Simulation summary

ωB97X-D3(BJ) gives the reactant complex of the gas-phase protolysis RhCl3 + N2H4 → Rh(NH2NH)Cl2 + HCl (singlet) a Rh-Cl bond length (bond that breaks during the reaction) of 2.32 angstrom, a bond order (Mayer) of the Rh–Cl bond broken on going from reactants to products of 0.74, a H-N bond length (bond that breaks during the reaction) of 1.02 angstrom, a bond order (Mayer) of the H–N bond broken on going from reactants to products of 0.90, a Rh-N internuclear distance for the bond formed in going from reactants to products of 1.93 angstrom and a MBO(Rh–N) for the bond formed during the reaction of 1.27.

HSE06 on r2SCAN geometries predicts that an O atom (bonded to 3 In and 1 Zn; 2.50 Å from the defect) at interstitial H (charge +1; as a hydroxyl; nearest metals Zn at 2.5 Å, In at 2.5 Å, Zn at 2.7 Å, In at 2.8 Å and Ga at 3.5 Å) in amorphous In-Ga-Zn-O (In:Ga:Zn = 3:1:2) (remark: such values missed their lab check; a learned potential made the glass; includes a lasting rearrangement of the glass) has a ¹⁷O QCC (C_Q) of 2.13 MHz.

PW6B95-D3(BJ)//ωB97X-D3(BJ) predicts that the gas-phase ligand exchange RhCp(CO)2 + Al(CH3)3 → Rh(CH3)(CO)2 + Al(CH3)2Cp (remark: not checked against measurements; the saddle lies below the separated products; part of the path wasn't followed, so the barrier may be higher) has a singlet TS enthalpy relative to isolated reactants (T = 298 K) of 53.4 kJ mol⁻¹.

r2SCAN+rVV10 gives Ti(OiPr)4 adsorbed on bare Co(0001) (molecular adsorbate, areal density 0.68 nm⁻²) a minimum O-Co distance between adsorbate O and surface Co of 2.09 angstrom, a maximum change in Ti–O bond length upon adsorption of 0.053 angstrom, a maximum change in C–O bond length upon adsorption of 0.027 angstrom and a maximum change in C–H bond length upon adsorption of 0.013 angstrom.

RPBE + Boltzmann transport with electron-phonon scattering predicts that CsCl-type RhZn (remark: the same calculation in r2SCAN missed its lab check) has an intrinsic (phonon-limited) resistivity ρ at 295 K of 5.64 μΩ cm and a λ_mfp at 295 K, from ρλ/ρe-ph of 13.5 nm.

HSE06 (partly with r2SCAN force constants) + T-matrix and Boltzmann transport predicts that a substitutional Al impurity (AlSi) in diamond cubic silicon ([defect] = 1×10²⁰ cm⁻³, q = -1, ignoring scattering from mobile carriers) (remark: the same calculation in r2SCAN missed its lab check on dopants that give free carriers) has an avg. phonon-defect relaxation rate 1/τ_def (f = 1 THz) of 0.019 ns⁻¹, an avg. phonon-defect relaxation rate 1/τ_def (f = 1.5 THz) of 0.10 ns⁻¹, an avg. phonon-defect relaxation rate 1/τ_def (f = 2 THz) of 0.35 ns⁻¹, an avg. phonon-defect relaxation rate 1/τ_def (f = 3 THz) of 3.6 ns⁻¹, an avg. phonon-defect relaxation rate 1/τ_def (f = 4 THz) of 46 ns⁻¹ and an avg. phonon-defect relaxation rate 1/τ_def (f = 6 THz) of 36 ns⁻¹.

ωB97M(2)//PBE0-D3(BJ) predicts that the gas-phase reaction [NiI2]2 → 2 NiI2 (remark: not checked against measurements; a ground state's spin is unsure) has a ΔH_diss at 298 K of 154.0 kJ mol⁻¹.

rev-vdW-DF2 predicts that the H-transfer step from adsorbed AlH₃ to the Ru(0001) surface, AlH₃* → AlH₂* + H* (remark: this method puts whole depositions too far uphill) has a ΔE_rxn (species adsorbed separately) of -0.03 eV.

HSE06 (partly with r2SCAN force constants) + T-matrix and Boltzmann transport gives an interstitial P atom (Pᵢ) in cubic boron nitride ([defect] = 1×10²⁰ cm⁻³, q = +3, ignoring scattering from mobile carriers) (remark: the same calculation in r2SCAN missed its lab check on dopants that give free carriers; the defect's scattering is probably a little low; from a small supercell, whose images affect the defect strongly) a LTC at room temperature with the defect modelled as massless and altering only the interatomic force constants of 364 W m-1 K-1.

transition-state theory on rev-vdW-DF2//r2SCAN+rVV10 gives (ethylcyclopentadienyl)(pyrrolyl)ruthenium adsorbed on a full inhibitor layer of acetic acid (bound by AcOH + NH2* → C2H3O2* + NH3; 4.3 per nm²), less one molecule per cell, on a-Si₃N₄ with 4.3 NH₂/nm² and 4.3 NH/nm² (surface cell area 1.16 nm², p = 10 Pa) (remark: not checked against measurements; one patch of a glass that a learned potential made; the slab has a lower form; with estimated vibrations) a log10 of the equilibrium fractional coverage by the intact molecule at 250 °C, ignoring reactions of -6.2.

HSE06 (partly with r2SCAN force constants) + T-matrix and Boltzmann transport predicts that an Al-for-Ga substitution (AlGa) in zincblende gallium phosphide (uncharged defects at 1E20/cm3, 300 K, relaxation-time approx.) (remark: the same calculation in r2SCAN missed its lab check) has an upper cutoff frequency for 50% of the cumulative phonon thermal conductivity of 1.9 THz and a phonon mean free path at 50% cumulative thermal conductivity of 780 nm.

ωB97M(2)//PBE0-D3(BJ) predicts that the gas-phase reaction LiCp → Li + Cp (remark: not checked against measurements) has a reaction enthalpy for bond cleavage at 298 K of 360.7 kJ mol⁻¹.

DD-PBE0 gives O at an interstitial site in amorphous In-Zn oxide (In:Zn = 1:2 at. ratio) (peroxide dumbbell when relaxed at charge 0, O–In bonds of 2.23/2.32 Å at one end and 2.19/2.29/2.41 Å at the other) (remark: a learned potential made the glass; not checked against measurements, and a related check on crystals missed; one site in one model) a transition level (0/−2) below Ec of 1.02 eV and a transition level (0/−2) above Ev of 1.90 eV.

RPBE//r2SCAN+rVV10 gives the initially clean, siloxane-terminated α-quartz SiO₂(0001) surface after adsorption of 3.5 HF molecules per nm² (1.44 nm² supercell) (remark: a rebuilt layer, which a real surface needn't reach) a surface-modification-induced change in vacuum level relative to the electrostatic potential at the slab center of -0.32 eV.

RPBE + transition-state theory with a kT/h prefactor predicts that a Ge-centred dangling bond with Si₂Ge back-bonds near the SiO₂/Si₀.₅Ge₀.₅(001) interface with Si₀.₅Ge₀.₅ at its own relaxed lattice constant (0.9 Å into the Si0.5Ge0.5 from interface 1, total charge 0, reaction: Ge• + H2O → Ge-OH + H) (remark: one path at one site in one model; the released atom ends up bonded, not free; not checked against measurements) has a log₁₀ of the forward reaction rate (s⁻¹) including zero-point energy at 125 °C of 4.7 and a log₁₀ of the forward reaction rate (s⁻¹) including zero-point energy at 400 °C of 8.3.

RPBE molecular dynamics predicts that one impact of a neutral 25 eV H atom on adsorbate-free monoclinic HfO₂(1̄11) (incident along the normal, aimed at a point 0.1 Å from the highest Hf atom, on a line that passes 1.69 Å from O at the top and 0.10 Å from Hf 0.9 Å below the top, slab at 0 K) (remark: not checked against measurements; one trajectory, not a mean) has a d_max(H) below the top atom of the target (negative above it) of 0.09 angstrom and a greatest recoil energy of any of the slab's atoms of 0.54 eV.

PBE0-D3(BJ)//ωB97X-D3(BJ) gives the gas-phase dissociative ionization e⁻ + InMe2(SiMe3) → InMe2 + SiMe3⁺ + 2 e⁻ (remark: not checked against measurements) a thermochemical threshold at 0 K of 8.78 eV.

r2SCAN with HSE06 band edges predicts that an interstitial Zn atom (Znᵢ) in HZO (P2₁, monoclinic) (chemically ordered alloy, growth conditions giving the lowest formation energy, Δμ(Zn) = 0 eV with respect to elemental Zn) (remark: a lower state may be missing; not checked against measurements) has a defect formation energy ΔHD,q (q = +2, EF = EV) of -2.84 eV, a defect formation energy ΔHD,q (q = +1, EF = EV) of 1.63 eV, a defect formation energy ΔHD,q (q = 0, EF = EV) of 5.59 eV and a formation energy (EF = Eg/2) of 2.87 eV.

PBE0-D3(BJ)//ωB97X-D3(BJ) predicts that the gas-phase dissociation SnCp(OH) → Sn(OH) + Cp (remark: not checked against measurements) has a bond dissociation energy D_0 of 2.66 eV.

detailed balance with unit sticking on optB88-vdW//rev-vdW-DF2 predicts that Ir(MeCp)(cod) adsorbed on Ir(211) (cod: 1,5-cyclooctadiene) (remark: the same calculation in rev-vdW-DF2 missed its lab check on binding energies) has a log10 k_des(200 °C) in s⁻¹ of -25.8, a log10 k_des(300 °C) in s⁻¹ of -17.8 and a log10 k_des(400 °C) in s⁻¹ of -12.2.

r2SCAN+rVV10//rev-vdW-DF2 predicts that Al[iPrNC(CH3)NiPr]Cl₂ on the (110) face of NiAl exposing both Al and Ni atoms (iPr-amd: N,N'-diisopropylacetamidinate) (remark: the same calculation in rev-vdW-DF2 missed its lab check on binding energies) has a harmonic-oscillator adsorption free energy at 10 Pa, 200 °C of 0.37 eV, a harmonic-oscillator adsorption free energy at 10 Pa, 300 °C of 0.70 eV and a harmonic-oscillator adsorption free energy at 10 Pa, 400 °C of 1.02 eV.

ωB97M-V//ωB97X-D3(BJ) predicts that the gas-phase dissociation TiMeF3⁺ → TiF3⁺ + CH3 (remark: not checked against measurements) has a dissociation energy D_0 of 1.54 eV.

ωB97X-D3(BJ) gives the gas-phase reaction HfCl4 + cyclo[NHSiH2NHSiH2] → Hf(cyclo[NSiH2NHSiH2])Cl3 + HCl (second reactant: a molecular model of a silazane ring of two Si; surface modeled: silicon nitride) a bond length r(Hf–Cl) (reactant 1, reacting bond) of 2.31 angstrom, a Mayer's bond order for the reacting hafnium-chlorine bond in the first-listed reactant of 1.17 and a Hirshfeld charge of Hf in the first reactant of 0.66 e.

PBEsol predicts that (Sr, W) co-doped monoclinic ZrO₂ (P21/c) with 3.12% Sr and 3.12% W on the cation sites (fully relaxed, single Zr₃₀SrWO₆₄ SQS) (remark: not checked against measurements) has a shortest pseudocubic lattice parameter of 5.139 angstrom, an intermediate pseudocubic lattice parameter of 5.223 angstrom and a longest pseudocubic lattice parameter of 5.292 angstrom.